formula  system  theory  remark  energy of adsorption, negative when adsorption is favorable [eV]
Ru(EtCp)2 adsorbed on a free monolayer of WS2  coverage 0.72 per nm², intact  ωB97M-V//r2SCAN+rVV10  not checked against measurements  -0.84